Computed values

| Crystal | Space group | Theory | Result |
|---|---|---|---|
| C8H18O12U | P-1 | r2SCAN+rVV10 shifted to the HSE06 gap | optical absorption edge at 1 μm⁻¹ (direct transitions only) 4.60 eV; calculated onset energy in excess of the band gap Eg 0.02 eV; optical absorption edge at 10 μm⁻¹ (direct transitions only) 5.46 eV; optical absorption coefficient for vertical transitions at a wavelength of 589 nm 0.00 per μm; ideal PCE at 0.5 μm absorber thickness (direct transitions only) 0.0 % |
| C30H22 | P-1 | DFT-HSE06 | calculated E_gap 4.0 eV |
| CuPt4Co3 | P4/mmm | DFT-r2SCAN | calculated band-gap energy (incl. SOC) 0.00 eV |
| ZnPd3Ni | C2/c | DFT-r2SCAN | distance between the nearest nickel and palladium atoms 2.59 Å; distance between the nearest palladium and zinc atoms 2.60 Å |
| CsCeS2F | P21/m | r2SCAN+rVV10 | energy above the hull (EAH) 56 meV per atom; crystal binding energy relative to isolated atoms 4.88 eV/atom; calculated density 3.98 g/cm³ |
| Sc2SiSb | Cmcm | DFT-r2SCAN | E_form -0.9 eV/atom |
| PbLiP3O9 | P-1 | DFT-r2SCAN | ⟨q_Bader⟩(Li) 0.92 e; ⟨q_Bader⟩(Pb) 1.59 e; ⟨q_Bader⟩(P) 3.87 e; ⟨q_Bader⟩(O) -1.57 e |
| ordered HgTe0.2S0.8 | P3m1 | r2SCAN+rVV10 | per-atom electron population of the occupied Hg(5d) states 10; band center ε_5d − EF of occupied Hg states -7.29 eV; per-atom electron population of the occupied Te(5s) states 1.9; band center ε_5s − EF of occupied Te states -11.48 eV; per-atom electron population of the occupied Te(5p) states 4.9; band center ε_5p − EF of occupied Te states -2.67 eV |
| Cd2ZrSnO6 | R3 | DFT-r2SCAN | calculated E_gap 2.7 eV |
| Sr3Zn8 | Immm | DFT-r2SCAN | partial DOS of Sr 4d states at EF per eV and Sr atom 1.04; partial DOS of Zn 3d states at EF per eV and Zn atom 0.007 |
| Ca2Ni3PtSi4 | P-4m2 | DFT-r2SCAN | distance between the nearest nickel and silicon atoms 2.32 Å; distance between the nearest platinum and silicon atoms 2.40 Å; distance between the nearest calcium and nickel atoms 3.04 Å |
| PtRh2Fe | Pmm2 | DFT-r2SCAN | Drude plasma frequency 4.74 eV; rms electron group velocity at EF 3.28 ×10⁵ m/s; ρ·λ 8.18 ×10⁻¹⁶ Ω m²; ħω_p,min 3.93 eV; largest intraband plasma frequency 5.78 eV; ρλ product along the best axis 6.12 ×10⁻¹⁶ Ω m² |
| Ru5NiTa6 | Immm | DFT-r2SCAN | electronic DOS at the Fermi energy 0.80 per eV per atom |
| Rh7Sc | Fm-3m | DFT-r2SCAN | per-atom electron population of the occupied Sc(3d) states 1.8; band center ε_3d − EF of occupied Sc states -2.93 eV; per-atom electron population of the occupied Rh(4d) states 8.2; band center ε_4d − EF of occupied Rh states -2.89 eV |
| C18H24Au2Cl2N8P2 | P-1 | r2SCAN+rVV10 | elastic stiffness constant C24 -0.1 GPa; elastic stiffness constant C25 -1.0 GPa; elastic stiffness constant C26 -0.3 GPa; elastic stiffness constant C34 0.1 GPa; elastic stiffness constant C35 -4.0 GPa; elastic stiffness constant C36 -1.2 GPa |
| BiNiY | P63mc | DFT-r2SCAN | ⟨q_Bader⟩(Y) 1.60 e; ⟨q_Bader⟩(Ni) -0.67 e; ⟨q_Bader⟩(Bi) -0.93 e |
| Nb6ZnIn | Cmmm | DFT-r2SCAN | ⟨q_Bader⟩(Nb) 0.26 e; ⟨q_Bader⟩(Zn) -0.72 e; ⟨q_Bader⟩(In) -0.83 e |
| Rb2H2P2O6·2H2O | P21/c | DFT-r2SCAN | E_form -1.7 eV/atom |
| TaCu2AgSe4 | P-42m | DFT-HSE06 | calculated E_gap 2.3 eV |
| C12H20CuN12Na2O18 | P-1 | r2SCAN+rVV10 | Na-site Vzz 0.36 ×10²¹ V/m²; asymmetry parameter η of the Na EFG tensor 0.30; magnitude of the Na quadrupole coupling constant 0.899 MHz; frequency of the uppermost Na NQR line 0.456 MHz; Cu-site Vzz -4.47 ×10²¹ V/m²; asymmetry parameter η of the Cu EFG tensor 0.96 |
| BiCu2Pd8 | C2/m | DFT-r2SCAN | ⟨q_Bader⟩(Pd) -0.16 e; ⟨q_Bader⟩(Cu) 0.27 e; ⟨q_Bader⟩(Bi) 0.72 e |
| Pd2HfSi | Cmcm | DFT-HSE06 | calculated E_gap 0.0 eV |
| Ge3AsTe4 | Imm2 | r2SCAN+rVV10 | partial DOS of Ge 4s states at EF per eV and Ge atom 0.028; partial DOS of Ge 4p states at EF per eV and Ge atom 0.27; partial DOS of As 4s states at EF per eV and As atom 0.015; partial DOS of As 4p states at EF per eV and As atom 0.92; partial DOS of Te 5s states at EF per eV and Te atom 0.034; partial DOS of Te 5p states at EF per eV and Te atom 0.13 |
| C8H7CuO2S | Pc | r2SCAN+rVV10 | hole effective mass at 4° from the a axis 0.37 m_e; effective hole mass along a direction tilted 4° from the normal to the a–b plane 1.6 m_e |
| Sr3Ga8Al3 | Immm | DFT-r2SCAN | Drude plasma frequency 4.27 eV; rms electron group velocity at EF 6.58 ×10⁵ m/s; ρ·λ 19.4 ×10⁻¹⁶ Ω m²; ħω_p,min 3.43 eV; largest intraband plasma frequency 4.85 eV; ρλ product along the best axis 17.0 ×10⁻¹⁶ Ω m² |
| Bi4Ti3Sr | Fmmm | r2SCAN+rVV10 | position of the reflectivity dip 430 nm; R at the reflectance dip 43 % |
| IrMg2H7 | R-3m | DFT-r2SCAN | energy separation ΔE to the next valence band 0.21 eV |
| TcCoO5 | C2/c | r2SCAN+U | electron band mass 1.50 m_e |
| Na2CoV2O4F6·2H2O | P21/c | r2SCAN+U | electron density-of-states effective mass 4.9 m_e; CB effective density of states at room temperature 2.8e+20 per cm³; energy offset of the next same-spin conduction band 0.00 eV; separation between Ec↑ and Ec↓ 0.02 eV; mh* 8.4 m_e; mdh* 8.5 m_e |
| Ta2Nb4Au3C3 | C2/c | DFT-r2SCAN | distance between the nearest tantalum and carbon atoms 2.16 Å; distance between the nearest niobium and carbon atoms 2.18 Å; distance between the nearest tantalum and gold atoms 2.89 Å |
| BaFe2O7B2 | R32 | r2SCAN+U | separation of the two highest valence bands in the VBM spin channel 0.01 eV |
| Ir6ZrSc | P4/mmm | DFT-r2SCAN | position of the reflectivity dip 460 nm; R at the reflectance dip 45 % |